Simulation summary

NaIn2I3 (#71)
functional: GW (G₀W₀@PBEsol)
calculated lowest direct bandgap: 2.808 eV

SrV3O8 (#12), (110)-oriented surface, 9.3 Å slab
functional: HISS
ionization potential: 7.43 eV

Hf4SnGe (#124), neutral Hf vacancy, supercell size: 24 atoms, reference: pure elements
functional: HSE06
remark: doubtful: it includes the strain energy of another functional's geometry
energy of formation: 4.04 eV

CaWO4 (I41/amd), (100) surface, 11.0 Å film
functional: HISS
E_vac − E_CBM: 2.60 eV

Mg2Cd2Se3Te (#8), neutral Cd-on-Mg antisite (site 1 of 2), supercell size: 32 atoms, reference: pure elements
functional: r2SCAN
energy of formation: 1.28 eV

vanadium aluminum carbide, (11-20)-oriented film, thickness: approx. 7 Å, indexing: ordered cell
functional: optPBE-vdW
E_vac − EF: 3.93 eV

SrY2Ni4Ga2 (#12), (110)-oriented surface, 7.6 Å slab
functional: PBEsol
E_vac − EF: 3.43 eV

VW4Si10 (Fmmm), (010) surface, 7.8 Å film
functional: r2SCAN+SOC
DOS within ~0.2 eV of EF: 0.580 states/eV per atom

Mg3La3Pd2In (#189), (10-10)-oriented surface, 6.5 Å slab
functional: r2SCAN+SOC
DOS within ~0.2 eV of EF: 0.776 states/eV per atom

TaSi3C4 (#38), neutral Li interstitial, supercell size: 32 atoms, reference: pure elements
functional: SOGGA
remark: doubtful: it includes the strain energy of another functional's geometry
energy of formation: 0.97 eV

MgLaSi2 (#141), neutral Mg-on-Si antisite (3-fold site), 32-atom supercell
functional: r2SCAN
DOS within ~0.4 eV of EF: 0.237 states/eV per atom

cinnabar-type mercury(II) oxide, Co on the Hg site, Co doping level: 16.7%
functional: vdW-DF-C09
remark: doubtful: the moment doesn't fit the electron count, so bands are partly filled on this k-mesh
net spin magnetization integrated over the cell: 3.16 μ_B
largest local magnetic moment (spin contribution): 2.539 μ_B

CaPd12Sn3 (#123), Sb on the Sn site (site 2 of 2), substituted fraction x = 1/6
functional: PET-MAD-S 1.6 (machine-learned potential)
substitution energy: 0.28 eV

In2Ga2PSb3 (P3m1), neutral In-on-Ga antisite (next to 1 P and 3 Sb), 32-atom cell
functional: optB88-vdW
calculated energy of the lowest unoccupied state relative to the highest occupied state: 0.000 eV

ZnHfO3 (#148)
functional: HSE06
atomic volume: 11.5 A^3/atom

La3Te4 (#220), Se on the Te site, substituted fraction x = 1/16
functional: optPBE-vdW
remark: doubtful: it includes the strain energy of another functional's geometry
substitution energy: -0.59 eV

Hf3ZrN2 (#12), C on the N site (next to 4 Hf and 2 Zr), substituted fraction x = 1/12
functional: HSE06
DOS within ~0.4 eV of EF: 0.505 states/eV per atom

Mg2HfSnO6 (#146), neutral Sn-on-Hf antisite, 40-atom supercell
functional: r2SCAN+D3(BJ)-ATM
calculated widest gap in the density of states around EF: 4.154 eV
calculated energy of the lowest unoccupied state relative to the highest occupied state: 4.154 eV

MgVO3 (#63)
functional: LAK
largest local magnetic moment (spin contribution): 1.028 μ_B

CdHg3Zn3Te7 (#160), neutral Zn-on-Hg antisite (site 2 of 3), supercell size: 42 atoms, reference: pure elements
functional: r2SCAN
energy of formation: -0.79 eV

Zr2MoN3 (C2/m)
functional: HSE06
DOS within ~0.4 eV of EF: 0.235 states/eV per atom

Ti3InN (#221), Rh on the In site, substituted fraction x = 1/8
functional: PBEsol
remark: doubtful
substitution energy: -0.91 eV

Ta2RuSi2 (#12)
functional: r2SCAN-L
DOS within ~0.2 eV of EF: 0.425 states/eV per atom

In2GaSb3 (#4), neutral O interstitial, 24-atom supercell
functional: r2SCAN
calculated widest gap in the density of states around EF: 0.209 eV
calculated energy of the lowest unoccupied state relative to the highest occupied state: 0.209 eV

SrPdP (#194)
functional: HSE06
calculated bandgap: 0.00 eV

Cd7S2Te5 (#160), neutral Cd vacancy (site 1 of 7), 42-atom supercell
functional: r2SCAN
remark: doubtful
net spin magnetization integrated over the cell: 0.263 μ_B
largest local magnetic moment (spin contribution): 0.086 μ_B

TiIn (#51), (100)-oriented surface, 9.7 Å slab
functional: r2SCAN
E_vac − EF: 4.24 eV

Ti2Pd9Al (#123)
functional: mBEEF
DOS within ~0.4 eV of EF: 0.474 states/eV per atom

KBaSb (P31m)
functional: optB86b-vdW
calculated widest gap in the density of states around EF: 0.644 eV
calculated energy of the lowest unoccupied state relative to the highest occupied state: 0.644 eV

CuAsF5 (C2/c)
functional: LDA
remark: not the ground state
calculated bandgap: 0.00 eV

HfNbN2 (Pbcm), (010) surface, 10.5 Å film
functional: r2SCAN+SOC
DOS within ~0.2 eV of EF: 0.329 states/eV per atom

NbW2Mo4 (#107), (100)-oriented surface, 7.9 Å slab
functional: vdW-DF3-opt2
DOS within ~0.2 eV of EF: 1.121 states/eV per atom